polar orthorhombic (Pca21) Hf$_{0.5}$Zr$_{0.5}$O$_2$ with Ca on 3.12% of the cation sites and compensating vacancies on 1.56% of the O sites, fully relaxed, one Zr$_{16}$Hf$_{15}$CaO$_{63}$ special quasirandom structure (SQS), single-domain, x_1 along the long axis and x_3 along P, with P referenced to fluorite | r2SCAN meta-GGA (remark: not checked against measurements) | elastic constant C11 357 GPa | elastic constant C22 387 GPa | elastic constant C33 387 GPa | elastic constant C23 128 GPa | elastic constant C13 109 GPa | elastic constant C12 140 GPa
alpha-AlF$_3$ (#167), Fe$_{Al}$ | r2SCAN with HSE06 band edges (remark: a further charge may be stable; the carriers may be the host's own; a charge may not be stable; this method missed its lab check) | highest stable charge 2 e